Computed values

With GGA-PBEsol, we obtain for a gallium-for-titanium substitution (Ga_Ti) in Ag₂CdTiO₄ (space group No. 164) (1 in 4) a substitution energy of 2.83 eV. Calculations on an indium-for-cadmium substitution (In_Cd) in CdGeP₂ chalcopyrite (1 in 8) with PBE+D3 (remark: doubtful: it includes the strain energy of another functional's geometry) yield a substitution energy of 0.64 eV. With PET-OMat-S (machine-learned potential), we obtain for a gold-for-platinum substitution (Au_Pt) in orthorhombic PtSi (space group No. 62) (1 in 16) a substitution energy of 1.80 eV. Calculations on a sulfur-for-nitrogen substitution (S_N) (site 1 of 2) in beta-Si₃N₄ (space group No. 176) (1 in 24) with GGA-PBEsol yield a substitution energy of 5.56 eV. With GGA-PBEsol, we obtain for a tungsten-for-iridium substitution (W_Ir) in rutile-type IrO₂ (1 in 8) a substitution energy of -3.36 eV. Calculations on a bromine-for-sulfur substitution (Br_S) (site 1 of 2) in ordered AlSe₀.₅S₀.₅ (space group No. 160) (1 in 8) with PBE+D3(BJ) yield a substitution energy of 1.17 eV. With MS2, we obtain for a silver-for-lithium substitution (Ag_Li) in LiTi₂O₄ (space group No. 141) (1 in 4) (remark: doubtful: it includes the strain energy of another functional's geometry) a substitution energy of 4.47 eV. Calculations on a niobium-for-zirconium substitution (Nb_Zr) in ZrCuSiAs (space group No. 129) (1 in 8) with PET-MAD-S 1.6 (machine-learned potential) yield a substitution energy of 1.21 eV. Calculations on a mercury-for-indium substitution (Hg_In) in InAlPAs (space group No. 160) (1 in 7) with WC (remark: doubtful: it includes the strain energy of another functional's geometry) yield a substitution energy of 1.21 eV. Calculations on Ag substituting for Hg in HgZn2SeTe2 (space group Cm) (under +4.5% of biaxial strain in the (10-10) plane (on the ordered crystal's own axes), 1 in 4) with optB86b-vdW (remark: doubtful: it includes the strain energy of another functional's geometry) yield a substitution energy of 0.57 eV. Calculations on a cadmium-for-indium substitution (Cd_In) (site 2 of 4) in In₇As₄Sb₃ (space group No. 1) (1 in 14) with GGA-PBE yield a substitution energy of 0.56 eV. With PET-OMat-S (machine-learned potential), we obtain for a zinc-for-nickel substitution (Zn_Ni) in CaNi₂Si (space group No. 194) (1 in 16) a substitution energy of 0.45 eV. With MACE-MPA-0 (machine-learned potential), we obtain for an oxygen-for-nitrogen substitution (O_N) (site 4 of 6) in In₅AlN₆ (space group No. 156) (1 in 24) a substitution energy of -2.75 eV. With SevenNet-0 (machine-learned potential), we obtain for Ta substituting for Hf in Al4Hf2C5 (space group C2/m) (1 in 6) a substitution energy of 0.59 eV. With PBEsol+D3(BJ), we obtain for an aluminum-for-silicon substitution (Al_Si) in SiC (space group No. 160) (under -1% of biaxial strain in the (111) plane, 1 in 16) (remark: doubtful: it includes the strain energy of another functional's geometry) a substitution energy of 1.88 eV. Calculations on an indium-for-zinc substitution (In_Zn) (site 2 of 2) in MgZn₂O₃ (space group No. 146) (1 in 8) with LDA (remark: doubtful: it includes the strain energy of another functional's geometry) yield a substitution energy of 1.10 eV.